Computed values

| Crystal | Space group | Method | Result |
|---|---|---|---|
| Ba2AuIn | P4/mmm, No. 123 | r²SCAN | interband ε2 (3 eV) 4.5; interband ε2 (5 eV) 4.6 |
| double perovskite Sr2CoTeO6 | - | HSE06 | computed band gap 3.2 eV |